Simulation summary

compound, symmetry, system, theory, remark, solute-vacancy binding energy (positive if they attract) [eV]
columbium carbide (NbC), "Fm-3m, #225", "Al diffusing by the vacancy mechanism, C-site substitutional–vacancy pair, vacancy also on the C site", PBEsol on r2SCAN geometries, not checked against measurements; the ideal crystal is unstable in this method, -0.09